{"compound": "AgF₄Ni", "space_group": "Cmmm, orthorhombic", "method": "SCAN+rVV10", "remark": "doubtful: the cells may be in different spin or electronic states, so their differences needn't come from the stated change", "cell volume per atom [Å³/atom]": 12.5}